compound; case; theory; remark; result
substrate-free Hf0.5Zr0.5O2 film 6 cation layers thick, cut parallel to the (010) plane of the antipolar Pbca crystal; indexed on a 10.0 × 5.2 × 5.1 Å cell, Hf and Zr in alternate planes, at -3% biaxial strain, bare; r2SCAN+rVV10; this method missed its lab check; "change from the bulk in the spacing between cation layers 1 and 2 (counted from the surface, mean of both faces) 0.2 %; change from the bulk in the spacing between cation layers 2 and 3 (counted from the surface, mean of both faces) 0.5 %; change from the bulk in the spacing between cation layers 3 and 4 (counted from the surface, mean of both faces) -0.2 %"
a free-standing (011) film of 5 cation layers cut from antipolar orthorhombic (Pbca) HfO2; indexed on a 10.0 × 5.2 × 5.0 Å cell, bare; r2SCAN+rVV10; "this method missed its lab check; it may have no barrier to the lower form; only metastable"; "change from the bulk in the spacing between cation layers 1 and 2 (counted from the surface, mean of both faces) -5.1 %; change from the bulk in the spacing between cation layers 2 and 3 (counted from the surface, mean of both faces) -0.5 %"
substrate-free ZrO2 film 2 cation layers thick, cut parallel to the (211) plane of the antipolar Pbca crystal; indexed on a 10.1 × 5.3 × 5.1 Å cell, bare; r2SCAN+rVV10; "this method missed its lab check; it may have no barrier to the lower form; only metastable"; change from the bulk in the spacing between cation layers 1 and 2 (counted from the surface, mean of both faces) 0.5 %